According to DFT (LDA), Co₄BC (space group I422) (spins ferromagnetic) (remark: doubtful) has a volume of 8 Å³/atom.